DFT results

CaCu2SiS4 (I-42m) by LDA → direction-averaged hole mass mh (harmonic mean) 0.769 mₑ, arithmetic mean of the Voigt and Reuss shear moduli 15.25 GPa, VRH Young's modulus 42.66 GPa, C11 123.6 GPa, C12 86.58 GPa
Bi₂Si₂O₇ (C2/m), under 6 GPa by r2SCAN → volume 12.9 Å3/atom